Computed values

Substitutional Ge on the Ga site in Cd2GaTaP4 (Pmm2) (site fraction 1/4) was studied in PBEsol (remark: doubtful: the moment doesn't fit the electron count, so bands are partly filled on this k-mesh), where its net spin magnetic moment per cell equals 0.830 Bohr magnetons and its highest spin moment of any atom equals 0.112 Bohr magnetons.